MS1 gives orthorhombic Nb2RuIrO8 (Imm2, #44) a formation energy from the elements of -1.90 eV per atom.
PET-OMat-S (machine-learned potential) predicts that rhombohedral Ti3MoCo4 (R-3m, #166) has a mean atomic volume of 13.4 A^3/atom.
PET-MAD-S 1.6 (machine-learned potential) predicts that tetragonal Pt4Ag2InGa (P4/mmm, #123) (-2% isotropic strain within the (001) plane) has a mean atomic volume of 15.9 A^3/atom.
DFT-HSE06 predicts that tetragonal Pt2Cu3 (I4/mmm, #139) (remark: without LO-TO splitting) has a top zone-centre optical mode of 234 1/cm.
DFT-HSE06 gives tetragonal La2CdZnSb2O2 (P-4m2, #115) a mean atomic volume of 22.3 A^3/atom.
rigid-ion Morse (force field) predicts that cubic Ba3GeO5 (P-43m, #215) has a Voigt–Reuss–Hill shear modulus of 25.37 GPa, an E_VRH of 66.29 GPa, a single-crystal elastic constant C11 of 78.57 GPa, a single-crystal elastic constant C12 of 46.27 GPa, a single-crystal elastic constant C44 of 34.34 GPa and a Poisson's ratio νH in the Hill approximation of 0.306.
DFT-PBEsol predicts that tetragonal NbCo8 (I4/mmm, #139) (at the lattice parameters of MnCo8) has a total magnetic moment per atom of 1.11 μ_B/atom.
HSE06+D3 gives BiTe2Cl4 (P-1) a calculated band gap of 1.81 eV.